copper monotelluride (CuTe) (No. 194) | DFT-PBEsol | density of states N(E) averaged over approximately EF ± 0.4 eV: 0.327 states/eV per atom